Crystal & System & Theory & Remark & Result \\
\hline
O-precovered Ru(0001) (0.25 ML, hcp sites, 2×2) & Br atom (bonded to H, and to Ru of the surface; donating an H bond to O) of intact adsorbed HBr, coverage 0.99 per nm² & PBEsol ΔSCF on r2SCAN+rVV10 geometries & at best metastable, as a reacted form is lower & Br 3d5/2 binding energy (referenced to the Fermi level, calibrated to one measured line) 70.44 eV \\
hydroxylated α-cristobalite SiO2(101) (single silanols, 4.9 OH/nm²) & Br atom (bonded to Al) of intact adsorbed AlBr3, coverage 0.61 per nm² & r2SCAN ΔSCF on r2SCAN+rVV10 geometries & its lab check passed, but had no case like this & binding energy E_b of the bromine 3d5/2 level with respect to the vacuum level of the surface without adsorbates (calibrated to one measured line) 74.90 eV \\